Simulation summary

transition-state theory on optB88-vdW//r2SCAN+rVV10 predicts that phenol adsorbed on methylated a-SiO2 slab modeling SiOCH, bearing 2.8 Si-CH3 groups and 1.4 OH groups per nm² (supercell area 1.45 nm², p_gas = 10 Pa) (remark: not checked against measurements; one patch of a glass that a learned potential made; the slab may have a lower form) has a log10 of the fractional coverage of physisorbed or chemisorbed intact molecules in equilibrium with the gas at 250 °C, not counting reactions of -4.3.